First-principles data

B6N3P2As (space group P3m1), neutral As vacancy, 48-atom cell, from the pure elements by HSE06 hybrid DFT (remark: doubtful: it includes the strain energy of another functional's geometry) -> formation energy 2.65 eV